DFT results

According to DD-PBE0 on HSE06 geometries, a Mn_Ga-B_Ga pair in wurtzite gallium nitride (charge -1, spin 5/2, about C1 symmetry, nucleus: Ga with 4 N at 1.90 to 1.97 Å, 3.2 Å from the atom with the most spin) has a ⁶⁹Ga quadrupole coupling constant of -12.5 MHz and a spin density integrated over the atom's Voronoi cell of 0.011 electrons.